DFT results

PET-OMat-S (machine-learned potential) predicts that a Zr_Nb center (site 2 of 2) in tantalum niobium molybdenum phosphide (Ta3Nb2Mo2P7) (P3m1, #156) (substituted fraction x = 1/6) has a substitution energy of -0.47 eV.

rMS-RPBEl gives Pt5SbSi (P4/mmm, #123) a density of states N(E) averaged over approximately EF ± 0.4 eV of 0.444 states/eV per atom.

TASK predicts that the (11-20) surface plane of calcium gold antimonide (CaAuSb) (P63mc, #186) (slab thickness = 4.6 Å) has an electron affinity χ of 2.49 eV.

HSE predicts that Ta2Hf6C5N3 (Pm, #6) has a density of states N(E) averaged over approximately EF ± 0.4 eV of 0.222 states/eV per atom.

rev-vdW-DF2 predicts that Cl substituting for Se (next to 2 Ir and 1 Ni) in IrNiSe4 (C2/m) (1 in 24) (remark: doubtful: it includes the strain energy of another functional's geometry) has a substitution energy of -0.50 eV.

vdW-DF3-opt2 predicts that a neutral V_Te center (site 3 of 3) in Zr2Hf2S5Te3 (P1, #1) (relative to the pure elements, supercell of 24 atoms) (remark: doubtful: it includes the strain energy of another functional's geometry) has a formation enthalpy of 2.97 eV.

Stillinger-Weber (force field) gives ordered Cd0.2Hg0.8Te (Imm2, #44) a K0 of 42 GPa.

HSE gives Pb2Mg2Se3Te (P1, #1) a calculated bandgap energy of 1.55 eV.